Task: estimate the HSE06 on r2SCAN geometries result for an O atom (bonded to 3 In; 3.30 Å from the defect) at interstitial H (charge -1; as a hydroxyl; nearest metals Zn at 2.4 Å, Zn at 2.5 Å, Zn at 2.6 Å, In at 2.6 Å and Ga at 2.8 Å) in InGaZnO₄ in the amorphous state (remark: such values missed their lab check; a learned potential made the glass; it may ionize in a larger cell; metals trap two of the electrons, and in HSE06 such forms are almost never as stable as charge +1).
Answer: quadrupole coupling C_Q of ¹⁷O 4.71 MHz